EtI adsorbed on amorphous SiO2 with 2.1 OSiMe3 and 2.1 OH per nm², coverage 0.69 per nm², intact by r²SCAN+rVV10 (remark: not checked against measurements; distant slab atoms move, so it may depend on the cell's size; one small patch, and a learned potential made the glass; the surface is metastable, as it has a lower form) → adsorption energy (negative if bound) -0.48 eV